| Compound | Space group | Theory | Remark | Relative energy E_rel (reference: Pmc21 ordering) [meV/atom] |
|---|---|---|---|---|
| orthorhombic magnesium zinc selenide MgZnSe2 | No. 31 | LC-ωPBE | doubtful: it includes the strain energy of another functional's geometry | 0.312 |
| monoclinic In2AsSb | No. 8 | MACE-MPA-0 (machine-learned potential) | - | 9.970 |